DFT results

compound & space group & system & functional & remark & result \\
\hline
single copper adatom on Mo(110) whose surface layer is a quarter Ta & - & - & transition-state theory on RPBE with r2SCAN+rVV10's prefactor & not checked against measurements; the added element's arrangement is assumed & Γ_hop per path in the easiest direction at 25 °C 6.4e+06 s⁻¹; Γ_hop per path in the easiest direction at 100 °C 7.7e+07 s⁻¹; Γ_hop per path in the easiest direction at 250 °C 1.3e+09 s⁻¹; Γ_hop per path in the easiest direction at 400 °C 6.2e+09 s⁻¹ \\
the gas-phase ion-pair formation e⁻ + BH2(iPr) → BH(iPr)⁺ (rearranged) + H⁻ + e⁻ & - & - & r2SCAN-D4//ωB97X-D3(BJ) & not checked against measurements & thermochemical threshold Eth(0 K) 10.19 eV \\
bare monoclinic ZrO2(-111) & - & ordered monolayer of the thiol C6H6S (R-SH → RS* + H*, R = phenyl, H* on a surface anion), 2.25 molecules per nm², 1 per cell & rev-vdW-DF2 & not checked against measurements & energy change per molecule on reaction of the gas with the uncoated surface (negative if energy is released) -1.90 eV; reaction energy per unit area relative to the uncoated surface and gas-phase molecules (negative = favorable) -4.3 eV/nm² \\
LuAuSi & #187 & after r2SCAN structural relaxation & PBEsol & - & ρλ along the a axis at constant λ 53.4 ×10⁻¹⁶ Ω m²; resistivity–mean free path product for transport along c, constant-λ approximation 62.1 ×10⁻¹⁶ Ω m²; ρλ (constant λ, from direction-averaged σ) 56.0 ×10⁻¹⁶ Ω m² \\
Cu self-adatom at a close-packed step on Cu(100), Ta impurities filling alternate edge positions & - & - & transition-state theory on PBEsol & the same calculation in r2SCAN+rVV10 missed its lab check on barriers; the added element's arrangement is assumed & hop frequency per pathway along the bottom of the step at 25 °C 1.4e+08 s⁻¹; hop frequency per pathway along the bottom of the step at 100 °C 1.1e+09 s⁻¹; hop frequency per pathway along the bottom of the step at 250 °C 1.1e+10 s⁻¹; hop frequency per pathway along the bottom of the step at 400 °C 3.8e+10 s⁻¹ \\
aqueous half-reaction [Cu(C2H4NO2)(H2O)4]⁺ + e⁻ ⇌ [Cu(C2H4NO2)(H2O)] + 3 H2O & - & ligand, in any protonation state: glycinate & r2SCAN-D4/SMD//B3LYP-D4 with 12 explicit outer waters & the method's mean absolute error on like measurements is 0.30 V & E°_red (vs. SHE) -0.20 V \\
MgO & Fm-3m & P on O's site, with the pure elements as reservoirs & rev-vdW-DF2 with HSE06 band edges & not checked against measurements & formation energy (EF = Eg/2) 10.34 eV; stable charge state q at midgap EF 0.00 e \\
gas-phase dissociative ionization e⁻ + SnMe2(vinyl) → SnMe(vinyl)⁺ + CH3 + 2 e⁻ & - & - & PBE0-D3(BJ)//ωB97X-D3(BJ) & not checked against measurements & thermochemical threshold Eth(0 K) 9.21 eV \\